First-principles data

With DFT-PBEsol, we obtain for a (010)-cut slab of SrSn₂Se₃ (slab thickness of about 11 Å, surface indexed in the ordered cell) an a-axis lattice constant of 4.018 Å, a unit-cell parameter b of 7.404 Å, a mean nearest-neighbour distance of 2.838 Å and a thickness d from the bottommost to the topmost atom of 9.519 Å. Calculations on the orthorhombic Ba₃Cu₂O₅ (0 1 0) surface in Immm (slab thickness = 6.1 Å) with DFT-PBEsol yield a surface formation energy of 0.77 J/m2. Calculations on a nanosheet of rhombohedral In₂S₂Se in R-3m (1L) with DFT (LDA) yield a conduction-band effective mass of 0.21 m_0. With DFT-PBEsol, we obtain for a neutral vacant oxygen site (Va_O) (3-fold site) in rhombohedral ZnBi₂MnO₆ in R3 (30-atom supercell) a net spin magnetisation per cell of 9 Bohr magnetons and a highest spin moment of any atom of 2.847 Bohr magnetons. Calculations on a neutral S vacancy (next to 3 Hg and 1 Zn) in MgHg3Zn2S6 in Cm (36-atom cell) with DFT-r2SCAN yield a computed largest spacing between adjacent energy levels near the Fermi level of 1.420 eV and a computed energy gap between occupied and unoccupied states of 1.420 eV. Calculations on the orthorhombic RuGa₂ (0 0 1) surface in Fddd (slab thickness = 10.8 Å) with DFT (LDA) yield a work function φ of 4.47 eV. Calculations on KReF6 in Fm-3m with DFT-PBEsol yield a magnetization M of 0.25 μ_B/atom. Calculations on a sheet of VPtS4 in C2/m (2 layers) with PBEsol+DMFT yield a computed energy band gap of 0.00 eV. Calculations on Ga substituting for Zn in ZnCN2 in I-42d (1 in 12) with DFT-HSE06 yield a substitution energy of 1.96 eV. With DFT (LDA), we obtain for the B2 ScIr (1 1 0) surface (slab thickness = 6.8 Å) a computed energy band gap of 0.00 eV. With DFT-PBEsol, we obtain for the (110) surface of CdZnS2 in Pna21 (10.3 Å film) an E_vac − E_CBM of 4.25 eV. With DFT-PBEsol, we obtain for HfTiNi2Si2 in R3m a lowest zone-centre optic mode frequency (negative when imaginary) of 134.8 cm-1.